Y2PtS (space group #166); r2SCAN; ⟨q_Bader⟩(Y): 1.82 e; ⟨q_Bader⟩(Pt): -2.08 e; ⟨q_Bader⟩(S): -1.56 e
Cu3NbTe2S2 (space group Cmm2); r2SCAN; ⟨q_Bader⟩(Cu): 0.32 e; ⟨q_Bader⟩(Nb): 1.50 e; ⟨q_Bader⟩(Te): -0.41 e; ⟨q_Bader⟩(S): -0.83 e
V4Mo3Cr (space group P4/mmm); r2SCAN; ⟨q_Bader⟩(V): 0.59 e; ⟨q_Bader⟩(Mo): -0.67 e; ⟨q_Bader⟩(Cr): -0.35 e
K2U(BO3)2 (space group #166); r²SCAN+U; ⟨q_Bader⟩(K): 0.86 e; ⟨q_Bader⟩(U): 2.68 e; ⟨q_Bader⟩(B): 2.41 e; ⟨q_Bader⟩(O): -1.54 e